We ran DLPNO-CCSD(T)/CBS//B3LYP-D4 plus ωB97M-V/SMD solvation on the aqueous reaction H2O2 + H14OSi9 (SMILES O[Si]12[SiH2][SiH]3[SiH2][SiH]([SiH2][SiH]1[SiH2]3)[SiH2]2) → H2O + H14O2Si9 (SMILES O[Si]12O[SiH]3[SiH2][SiH]([SiH2][SiH]([SiH2]3)[SiH2]1)[SiH2]2) (undissociated molecules at 1 mol/L in pure water, no explicit solvent) (remark: checked against only a few measurements) and found that its reaction free energy at 25 °C is -511.9 kJ mol⁻¹.
When a vacuum-separated ZrO2 (101) slab containing 8 cation planes and constructed from the non-centrosymmetric orthorhombic structure (space group Pca2_1) (polarization along c, HCl adsorbed on both sides, 3 per side per 37 Å² surface cell) is calculated with r²SCAN+rVV10 (remark: not checked against measurements; it may have no barrier to the lower form; only metastable), the average M–OH distance for OH bridging 2 metal centers on the P− side is 2.12 Å, the mean Bader charge on OH bonded to 2 cations at the negative polar face is -0.67 e, the avg. H2O–cation bond length (H2O bound to 1 cation, negative polar face) is 2.32 Å and the average Bader charge of H2O coordinated to 1 cation on the negatively polarized surface is 0.00 e.
When the etch step (*O)3Si(OH) + HCOOH(g) → (*O)2Si(OCHO)(OH) + *OH (HCOOH breaking the Si-O back bond) on OH-terminated SiO2(101) (α-cristobalite, single silanols, 4.9 OH nm⁻²) (supercell cross-section 1.63 nm²) is calculated with r²SCAN+rVV10, the length of the newly formed Si–O bond in the product is 1.67 Å and the length of the newly formed O–H bond in the product is 0.97 Å.
When chromium incorporated on the gallium sublattice (CrGa) in monoclinic InGaZnO4 (indium gallium zinc oxide) (P2/m) (Ga and Zn ordered in rows, charge +2, spin 1/2, about Cs symmetry, nucleus: In with 6 O at 2.14 to 2.40 Å, 3.61 Å from the atom with the most spin) is calculated with HSE06 (remark: the isotropic part lacks core polarization), the Fermi contact hyperfine parameter a of ¹¹⁵In is 14.9 MHz and the anisotropic ¹¹⁵In hyperfine interaction constant b (A∥ = a + 2b) is 0.25 MHz.
When the reaction GaMe3 → C3H8Ga* + H* (by C-H scission, with the H going to the surface's N; GaMe3 = trimethylgallium) on bare TiN(100) (1.16 nm² cell) is calculated with r²SCAN+rVV10, the Bader net atomic charge of the reacting Ti at the saddle point is 1.88 e, the Bader net atomic charge of the reacting N at the saddle point is -1.74 e, the Bader net atomic charge of the reacting C at the saddle point is -0.82 e and the Bader net atomic charge of the reacting H at the saddle point is 0.35 e.
When the Σ25 (430)[001] symmetric tilt grain boundary in diamond-cubic Si is calculated with r2SCAN (remark: may depend on the cell's size), the radius of the largest interstitial hole, to the nearest nucleus is 2.54 Å.
When Cu on C's site in C (Fd-3m) (charge -2, spin 1/2, about Cs symmetry, nucleus: C with 4 C at 1.53 to 1.55 Å, 3.97 Å from the atom with the most spin) is calculated with DD-PBE0 on HSE06 geometries, the ¹³C Fermi contact term a is 21.1 MHz, the dipolar ¹³C hyperfine coupling constant T (A∥ = a_iso + 2T) is 2.52 MHz and the Voronoi spin population of the atom is 0.020 electrons.
We ran r²SCAN + T-matrix and Boltzmann transport on iron incorporated on the indium sublattice (FeIn) in InP (indium monophosphide) (1 × 10^20 defects per cm^3, each with charge -1 and 4 unpaired electrons, no phonon scattering by free carriers) (remark: this method missed its lab check on dopants that give free carriers; the defect's scattering is probably a little low; leaves out scattering by the defect's spin or reorientation) and found that its avg. phonon-defect relaxation rate 1/τ_def (f = 0.5 THz) is 0.030 ns⁻¹, its avg. phonon-defect relaxation rate 1/τ_def (f = 1 THz) is 0.65 ns⁻¹, its avg. phonon-defect relaxation rate 1/τ_def (f = 1.5 THz) is 4.9 ns⁻¹, its avg. phonon-defect relaxation rate 1/τ_def (f = 2 THz) is 24 ns⁻¹ and its avg. phonon-defect relaxation rate 1/τ_def (f = 3 THz) is 43 ns⁻¹.
When the reaction CH3CH2C(C)O* + O* → CH3CHC(C)O* + OH* on the Ru(10-15) surface is calculated with harmonic transition-state theory on r²SCAN+rVV10//rev-vdW-DF2 (remark: the same calculation in rev-vdW-DF2 missed its lab check on barriers), the log10 of the forward rate constant in site⁻¹ s⁻¹ at 200 °C and unit coverages is -1.7, the log10 of the forward rate constant in site⁻¹ s⁻¹ at 300 °C and unit coverages is 0.9, the log10 of the forward rate constant in site⁻¹ s⁻¹ at 400 °C and unit coverages is 2.7 and the 300 °C reverse rate constant per site at unit coverages, log10(k/s⁻¹) is 1.0.
When a Zn atom (bonded to 4 O at 1.91 to 2.02 Å) in amorphous In-Ga-Zn-O (In:Ga:Zn = 2:1:2) (melt-quench model no. 2, without defects) is calculated with LAK on r²SCAN geometries (remark: such values missed their lab check; a learned potential made the glass), the nuclear quadrupole coupling constant C_Q of ⁶⁷Zn is 26.3 MHz.
When the etch step HF(g) → F (on 1 Al) + H (on 1 O) (HF splitting its H-F bond, starting over Al and O) on amorphous Al2O3 with a surface F coverage of 7.2 nm⁻² (supercell cross-section 1.11 nm²) is calculated with r²SCAN+rVV10 (remark: one patch of a glass that a learned potential made; the surface is metastable, as it has a lower form), the fluorine–hydrogen separation in the transition state for the bond that breaks is 1.06 Å and the lower limit of the transition-state imaginary vibrational frequency is 316 cm^-1.
We ran RPBE ΔSCF on r²SCAN+rVV10 geometries on a Cl atom (in AlCl; bonded to Al) of reacted AlCl3 (split into AlCl (on Co) and 2 × Cl (on Co)) on clean (0001) surface of cobalt (at a coverage of 1.19/nm²) (remark: not checked against measurements; other products may be lower) and found that its Cl 2p3/2 core-electron binding energy shift (ΔCEBE) relative to Cl bound to Al in an isolated AlCl3 molecule once the adsorbate-free substrate's work function is added is -2.63 eV.
When the gas-phase electron-impact dissociative ionization e + C2F5CH2OH → C2F5⁺ + CH2OH + 2e (parent molecule: 2,2,3,3,3-pentafluoro-1-propanol) is calculated with PBE0-D3(BJ)//ωB97X-D3(BJ), the 0 K thermochemical threshold energy is 13.01 eV.
We ran HSE06 on the copper-vacancy pair (CuZn–VO) in ZnO (zinc monoxide) (charge +2, spin 1/2, about Cs symmetry, nucleus: O with 1 Cu at 1.85 Å and 3 Zn at 1.97 to 2.02 Å, 1.85 Å from the atom with the most spin, mean of 2 alike) and found that its ¹⁷O principal hyperfine coupling constant (smallest in magnitude) is -1.43 MHz, its ¹⁷O principal hyperfine coupling constant (middle by magnitude) is -1.74 MHz, its ¹⁷O principal hyperfine coupling constant (largest in magnitude) is -39.3 MHz and its A_iso^core(¹⁷O) is 9.97 MHz.
When CHNH2* → CNH2* + H* on the Si-terminated tetragonal MoSi2(112) surface is calculated with harmonic transition-state theory on RPBE//rev-vdW-DF2, the 300 °C reverse rate constant per site at unit coverages, log10(k/s⁻¹) is 3.2.
When an ordered monolayer of the thiol C4H10S (R-SH → RS* + ½ H2, R = butyl) on bare Ta(110) (3.72 molecules per nm², 2 per cell) is calculated with optB88-vdW on rev-vdW-DF2 geometries (remark: not checked against measurements; noisy by about 0.05 eV), the φ (uncoated substrate) is 4.99 eV.
We ran LC-ωPBE-D3(BJ)/SMD//B3LYP-D4 on aqueous-phase oxidation by peroxyacetic acid of the Si-Si bond in silicon modeled as a SiH2(OH)-SiH3 cluster (3 more waters included explicitly, 1 mol dm⁻³ etchant, oxidation proceeds stepwise) (remark: this method missed its lab check) and found that its complexation free energy at 25 °C (reactant complex minus separated reactants) is 18.3 kJ mol⁻¹, its G_rel of the intermediate (adduct, 25 °C, separated reactants as reference) is 82.0 kJ mol⁻¹, its ΔG(TS2) vs. separated reactants (Si–O forming, Si–Si and O–O breaking, 25 °C) is 101.8 kJ mol⁻¹ and its free energy of the product complex with respect to the isolated reactants at 25 °C is -512.1 kJ mol⁻¹.
When boron incorporated on the hafnium sublattice (BHf) in ferroelectric orthorhombic hafnium(IV) oxide is calculated with G0W0@r²SCAN + r²SCAN relaxation energies (remark: the carriers may be the host's own; a charge may not be stable; the host's gap may be too narrow; the carriers probably lie mostly on the host's atoms; not converged with the cell's size; not checked against measurements), the E(+3/+2) - E_VBM is 0.87 eV.
We ran transition-state theory with Eckart tunneling on CCSD(T)//ωB97X-D3(BJ) on H + Ti(CH3)Cl3 → HCl + Ti(CH3)Cl2 (abstraction, gas phase) (remark: not checked against measurements; a far lower saddle may exist; its basis overbinds saddles with such heavy atoms, so the barrier is probably too low) and found that its log₁₀ of the second-order rate constant (cm³ molecule⁻¹ s⁻¹) in the infinite-pressure limit at 100 °C is -12.0, its log₁₀ of the second-order rate constant (cm³ molecule⁻¹ s⁻¹) in the infinite-pressure limit at 200 °C is -11.6, its log₁₀ of the second-order rate constant (cm³ molecule⁻¹ s⁻¹) in the infinite-pressure limit at 300 °C is -11.3 and its log₁₀ of the second-order rate constant (cm³ molecule⁻¹ s⁻¹) in the infinite-pressure limit at 400 °C is -11.1.
When the P21/c monoclinic phase of Hf0.5Zr0.5O2 with La dopants at 18.8% of cation sites and charge-neutralizing O vacancies at 4.69% of sites (0 GPa, Hf13Zr13La6O61 quasirandom supercell, single configuration) is calculated with LDA (remark: not checked against measurements; the monoclinic phase is strongly distorted), the mean optical dielectric constant is 5.00.
When a 3-atom Mo cluster on β-Si3N4(10-10) with 4.5 NH2 and 4.5 NH per nm² is calculated with r²SCAN+rVV10 (remark: this method missed its lab check; reactions weren't searched for, so a lower one may exist), the energy of the surface-bond-breaking configuration relative to the lowest-energy intact configuration is -1.20 eV.
We ran HSE06 on r²SCAN geometries on a Ga atom (neighbours O at 1.82, 1.88, 1.89 and 1.92 Å; nearest metal Ga at 3.15 Å; 4.19 Å from the defect) at an O vacancy (charge +1; the missing O was bonded to 3 Ga; nearest metals Ga at 1.8 Å, Ga at 1.8 Å, Ga at 2.8 Å, Ga at 3.1 Å and Ga at 3.6 Å) in amorphous Ga2O3 (remark: a learned potential made the glass; this form is never the stable one in HSE06) and found that its s-orbital spin population in the atom's PAW sphere is 0.003 electrons, its on-site p spin magnetisation within the PAW radius is 0.004 electrons and its d-orbital spin population in the atom's PAW sphere is 0.001 electrons.
We ran r²SCAN+rVV10 on one N2 molecule in hydrogenated amorphous silicon carbide (SiC:H) with 42% H (modelled as Si40C44H60) (at one cell's bottleneck, centred 1.39 Å from the nearest atom of the undisturbed glass, closest contact N to H 2.11 Å, at the transition state) (remark: the glass is a bond-switching model) and found that its total Bader charge of the molecule is -0.06 e, its bond distance within the molecule is 1.113 Å, its displacement of the most displaced atom of the amorphous host is 1.48 Å and its glass-network distortion energy ΔE_dist is 0.48 eV.
When cyclic CCH2CH2CHCCH2CH2CH adsorbed on the Ir(111) surface is calculated with r²SCAN+rVV10//rev-vdW-DF2 (remark: the same calculation in rev-vdW-DF2 missed its lab check), the formation energy relative to CH4(g) and H2(g) is 6.88 eV.
We ran ωB97M-V//ωB97X-D3(BJ) on gaseous GaMe2Ph (name: dimethyl(phenyl)gallium) and found that its proportion of C 2p character in the vertically ionised molecular orbital is 97 % and its r_rms (ionized orbital, vertical ionization) is 1.8 Å.
We ran LAK on r²SCAN geometries on an In atom (neighbours O at 2.06, 2.15, 2.18, 2.20 and 2.28 Å; nearest metal In at 3.32 Å; 4.73 Å from the defect) at an O vacancy (charge +1; the missing O was bonded to 2 In and 2 Zn; nearest metals Zn at 1.8 Å, Zn at 1.9 Å, In at 2.0 Å, In at 2.4 Å and Ga at 3.7 Å) in amorphous In-Ga-Zn-O (In:Ga:Zn = 2:1:1) (remark: not checked against measurements; a learned potential made the glass; it may ionize in a larger cell; the isotropic part lacks core polarization; this form is never the stable one in HSE06) and found that its A_iso(¹¹⁵In) is 156 MHz, its ¹¹⁵In hyperfine coupling tensor principal component (smallest in magnitude) is 154 MHz, its intermediate-magnitude principal value of the ¹¹⁵In hyperfine tensor is 154 MHz and its ¹¹⁵In hyperfine coupling tensor principal component (largest in magnitude) is 161 MHz.
We ran PBE0-D3(BJ) on the gas-phase reaction ZnMe(SiH3) → ZnMe + SiH3 and found that its initial-state Zn-Si bond length for the ligand that is lost is 2.356 Å, its total WMBO to the leaving ligand is 0.63, its relaxed force constant (1/compliance constant) of the scissile bond is 134 N/m, its Σq_Bader over the atoms of the leaving ligand, reactant state is -0.15 e and its ΔE_elec for dissociation into unrelaxed fragments is 294 kJ mol⁻¹.
When a random zinc-blende In0.5Ga0.5P alloy is calculated with r2SCAN, the a is 5.678 Å, the mean d(Ga-P) is 2.386 Å and the mean d(In-P) is 2.537 Å.
We ran r²SCAN+rVV10//rev-vdW-DF2 on CH3C(CH3)NH* → CH3C(CH3)N* + H* on the Si-terminated Mo3Si(110) surface (remark: the same calculation in rev-vdW-DF2 missed its lab check) and found that its Ea from the adsorbed reactant is 1.18 eV and its TS energy vs. gas-phase reactant is -0.26 eV.
We ran HSE06 on (Ga, Y)-codoped w-AlN with Ga on 8.33% and Y on 8.33% of cation sites (stress-free, Al40Ga4Y4N48 SQS supercell, one configuration, monodomain) (remark: not checked against measurements) and found that its stiffness matrix element C11 is 353 GPa, its stiffness matrix element C12 is 140 GPa, its stiffness matrix element C13 is 115 GPa, its stiffness matrix element C33 is 331 GPa and its stiffness matrix element C44 is 103 GPa.
We ran r²SCAN+rVV10 on a surface Si atom (bonded to 3 Co, and to N of the adsorbate; 0.1 Å above the adsorbate-free surface's top heavy atom) beside intact adsorbed SiH3(NEt2) on bare CoSi2(111), ending in a Si-Co-Si trilayer (coverage 0.91 per nm²) (remark: at best metastable, as a reacted form is lower) and found that its min. Si-Co bond distance is 2.29 Å, its longest Si–Co bond length is 2.32 Å and its d(Si–N_ads) is 2.07 Å.
When WO2I adsorbate on the silicon-terminated (112) face of tetragonal-phase WSi2 is calculated with RPBE//rev-vdW-DF2 (remark: the same calculation in rev-vdW-DF2 missed its lab check), the ΔE_ads (negative for stable adsorption) is -3.70 eV and the energy of formation from W(s), HI(g), H2O(g) and H2(g) is -2.36 eV.